DFT results

hydrogen interstitial defect in amorphous In-Ga-Zn oxide of metal composition In:Ga:Zn = 4:1:1
functional: HISS + transition-state theory with r2SCAN prefactors
remark: a learned potential made the glass; the activation energy is too high, to judge by measurements
standard deviation over samples of the activation energy of the defect's diffusivity (charge +1, 100 to 400 °C): 0.29 eV

oxygen vacancy in amorphous indium–zinc oxide (In:Zn atomic ratio 1:3)
functional: r2SCAN + transition-state theory
remark: a learned potential made the glass; not checked against measurements
standard deviation over samples of the activation energy of the defect's diffusivity (charge +2, 100 to 400 °C): 0.26 eV

interstitial H in amorphous In-Ga-Zn oxide (In:Ga:Zn = 1:4:1)
functional: DD-PBE0 + transition-state theory with r2SCAN prefactors
remark: a learned potential made the glass; the activation energy is too high, to judge by measurements
standard deviation over samples of the activation energy of the defect's diffusivity (charge +1, 100 to 400 °C): 0.15 eV

an O vacancy in amorphous In-Ga-Zn oxide (In:Ga:Zn = 10:1:1)
functional: DD-PBE0 + transition-state theory with r2SCAN prefactors
remark: a learned potential made the glass; not checked against measurements
standard deviation over samples of the activation energy of the defect's diffusivity (charge +2, 100 to 400 °C): 0.11 eV

interstitial H in amorphous In-Ga-Zn oxide (In:Ga:Zn = 5:1:3)
functional: r2SCAN + transition-state theory
remark: a learned potential made the glass; the activation energy is too high, to judge by measurements
standard deviation over samples of the activation energy of the defect's diffusivity (charge +1, 100 to 400 °C): 0.24 eV

oxygen vacancy in 1:1:2 amorphous In-Ga-Zn oxide (In:Ga:Zn cation ratio)
functional: HSE06 (relaxed in HSE06) + transition-state theory with r2SCAN prefactors
remark: a learned potential made the glass; not checked against measurements
standard deviation over samples of the activation energy of the defect's diffusivity (charge +2, 100 to 400 °C): 0.22 eV

V_O in a-InGaZnO4
functional: r2SCAN + transition-state theory
remark: a learned potential made the glass; not checked against measurements
standard deviation over samples of the activation energy of the defect's diffusivity (charge +2, 100 to 400 °C): 0.14 eV

an O vacancy in amorphous Ga-Zn oxide (Ga:Zn = 1:5)
functional: HISS + transition-state theory with r2SCAN prefactors
remark: a learned potential made the glass; not checked against measurements
standard deviation over samples of the activation energy of the defect's diffusivity (charge +2, 100 to 400 °C): 0.16 eV

interstitial H in amorphous In-Zn oxide (In:Zn = 1:1)
functional: HSE06 + transition-state theory with r2SCAN prefactors
remark: a learned potential made the glass; the activation energy is too high, to judge by measurements
standard deviation over samples of the activation energy of the defect's diffusivity (charge +1, 100 to 400 °C): 0.16 eV

interstitial H in amorphous In-Ga-Zn oxide (In:Ga:Zn = 1:2:1)
functional: DD-PBE0 + transition-state theory with r2SCAN prefactors
remark: a learned potential made the glass; the activation energy is too high, to judge by measurements
standard deviation over samples of the activation energy of the defect's diffusivity (charge +1, 100 to 400 °C): 0.18 eV

hydrogen interstitial defect in amorphous In-Ga-Zn oxide of metal composition In:Ga:Zn = 1:1:4
functional: r2SCAN + transition-state theory
remark: a learned potential made the glass; the activation energy is too high, to judge by measurements
standard deviation over samples of the activation energy of the defect's diffusivity (charge +1, 100 to 400 °C): 0.14 eV

hydrogen interstitial defect in amorphous In-Ga-Zn oxide of metal composition In:Ga:Zn = 3:1:1
functional: r2SCAN + transition-state theory
remark: a learned potential made the glass; the activation energy is too high, to judge by measurements
standard deviation over samples of the activation energy of the defect's diffusivity (charge +1, 100 to 400 °C): 0.13 eV